K3SH (Pm-3m)
functional: HSE06
remark: without LO-TO splitting
highest optical phonon frequency at Γ: 828 cm^-1

Sr₄MgO₅ (No. 139)
functional: MGGAC
average electron effective mass: 0.59 m_e

PbCd₂STe₂ (No. 156)
functional: PBEsol+SOC
lowest optical-branch frequency at the BZ center (negative for an imaginary mode): 28.54 cm^-1

Ta₈In (No. 139)
functional: HSE06
calculated VBM–CBM gap: 0.00 eV